When Zn<sub>2</sub>Cd<sub>2</sub>S<sub>3</sub>Te [P3m1] is calculated with DFT-PBE, the formation energy from the elements is -0.6 eV atom⁻¹.
We ran PBE+D3(BJ) on PtTaAs<sub>2</sub>Br<sub>2</sub> [Pm] (-0.5% uniaxial deformation along [010]) and found that its lattice parameter a is 5.923 angstrom, its b lattice parameter is 3.244 angstrom, its c is 7.460 angstrom, its ρ is 8.537 g/cm3, its mean nearest-neighbor separation is 2.577 angstrom and its shortest bond length from Ta to its first coordination sphere is 2.607 angstrom.